Compound	Case	Method	Remark	Result
the reaction SiI4* → SiI3* + I* on Mo/Si-terminated tetragonal MoSi2(110)	-	rev-vdW-DF2	the barrier may be too low, as DFT didn't follow the whole path	I-Si distance in the transition state (breaking bond) 3.81 Å; magnitude of the transition state's imaginary frequency (rigid slab) 31 cm-1; net Bader charge on the adsorbate in the transition state -0.69 e; zero-point correction to the forward barrier 0.00 eV
an extra Co atom in hydrogenated amorphous silicon carbonitride (SiCN:H) with 21% H	charge +2, Fermi level at mid-gap, mean over cells' lowest sites	r²SCAN+rVV10 on r²SCAN geometries	not checked against measurements; the glass is a bond-switching model; the guest binds to a flaw of the glass in some cells; the glass settled further in some cells	solution energy (against bulk Co) 2.32 eV; solution energy (against a free Co atom) -2.57 eV
wurtzite Al0.75Sc0.25N with O on 6.25% of the anion sites and compensating vacancies on 2.08% of the cation sites	(0001) film at -1% biaxial strain, one quasi-random Al35Sc12N45O3 cell, lowest unconstrained path found for polarization reversal in 48 formula units	HSE06 on r²SCAN+rVV10 geometries	-	computed band gap (at the transition state) 4.59 eV
F⁻-induced Zr–O bond scission in the ZrO$_{2}$ model cluster Zr(OH)$_{3}$-OZr(OH)$_{3}$ in water	1 extra explicit water, etchant concentration 1 mol dm⁻³, route on which the metal binds the new group first	r²SCAN-D4/SMD//B3LYP-D4	this method missed its lab check; the change with temperature is unreliable; the metal has fewer neighbors than in many solids, so may react far more easily than its film; the metal may hold too few waters; with so few waters the barrier may be far off; ωB97M-V's barriers on metals are below measured ones; forms with a further bridge, which can be much lower, were left out	log10 of the Eyring rate per bond in s⁻¹ (80 °C, 1 mol/L of etchant) 4.0
pristine monoclinic HfO$_{2}$($\bar{1}$11)	Cl atom (bonded to 2 Hf of the surface) of the adsorbed product of the step ZrCl4 → ZrCl3* + Cl*, adsorption density 0.76 nm⁻²	r²SCAN+rVV10	the product may have lower forms	shortest bond length Cl-Hf (to the surface) 2.55 Å; longest bond length Cl-Hf (to the surface) 2.99 Å; height above the adsorbate-free surface's top heavy atom 0.9 Å
non-crystalline In–Ga–Zn oxide with [In]:[Ga]:[Zn] = 3:2:1	In atom (with a share of the trapped electrons; neighbours O at 2.27, 2.29, 2.31 and 2.42 Å; nearest metal Ga at 2.85 Å; 1.67 Å from the defect) at an O vacancy holding one H (charge -1; as H on metal; the missing O was bonded to 1 In, 1 Ga and 1 Zn; nearest metals In at 1.7 Å, Ga at 1.8 Å, Ga at 2.7 Å, Ga at 3.1 Å and In at 3.7 Å)	r2SCAN	a learned potential made the glass; metals trap two of the electrons, and in HSE06 such forms are almost never as stable as charge +1; includes a lasting rearrangement of the glass	gain of s electrons in the atom's sphere (relative to the same atom without the defect) 0.21
SiH$_{4}$/Si-terminated TaSi$_{2}$(10$\bar{1}$2) with an Cl precoverage of 9.2 nm⁻²	A = 1.53 nm²	rev-vdW-DF2	this method missed its lab check on clean surfaces; the surface itself rearranges; an adsorbed state may be short-lived; the layer has a lower arrangement that the search missed; may include a further rebuilding of the surface; the layer is metastable; the clean surface was searched harder than the layer; it binds differently on the clean surface	change in adsorption energy from the clean surface (positive if weaker) 0.61 eV
K_i in amorphous Ta$_{3}$N$_{5}$	q = +1, midgap Fermi level, mean over the most stable site in each supercell	PBEsol on r²SCAN geometries	not checked against measurements; a learned potential made the glass; the glass settled further in some cells	solution energy (against bulk K) -2.28 eV; solution energy (against a free K atom) -3.20 eV
a single H adatom on Hf(0001)	-	PBEsol	not checked against measurements	adsorption energy from the free atom (negative if bound) -3.491 eV
splitting of Mo(CH$_{2}$CHCHCH$_{2}$)$_{3}$* into Mo(CH$_{2}$CHCHCH$_{2}$)$_{2}$* and CH$_{2}$CHCHCH$_{2}$* on the (110) face of molybdenum with preadsorbed oxygen at 11.4 × 10¹⁴ cm⁻²	A = 1.75 nm²	harmonic transition-state theory on rev-vdW-DF2	this method missed its lab check on clean surfaces' barriers; the layer has a lower arrangement that the search missed; the barrier may be far too high, as the path may not begin at the reactant's lowest pose; the layer rearranges into a higher form than its reference, and a lower one may exist; any barrier to entering the layer is left out; only an estimate, as no saddle converged; may be too fast, as any rise to the separated fragments isn't counted	log10 of the reaction probability per collision from the gas (300 °C, if the layer doesn't block it) -4.7
non-crystalline In–Ga–Zn oxide with [In]:[Ga]:[Zn] = 3:1:1	42 In atoms, defect-free, melt-quenched sample 7	r2SCAN	such values missed their lab check, which had only other elements; a learned potential made the glass	mean size of the quadrupole coupling C_Q of ¹¹⁵In (over all) 214 MHz; mean size of the quadrupole coupling C_Q of ¹¹⁵In (over the 16 bonded to 5 O) 253 MHz; mean size of the quadrupole coupling C_Q of ¹¹⁵In (over the 24 bonded to 6 O) 187 MHz
interstitial B at the Σ5 (310)[001] symmetric tilt grain boundary in CsCl-type NiAl	1 B per 0.52 nm² of GB, tension ⊥ GB, 0 K, fixed lateral cell, 112-site bicrystal, min. lateral size 5.7 Å, GB–GB distance 13 Å, ε = 0 at the clean bicrystal's length	r2SCAN	not fully relaxed	radius of the largest void, to the nearest nucleus (at 21% strain) 3.3 Å; largest lateral slip between neighbouring atoms (at 21% strain) 1.9 Å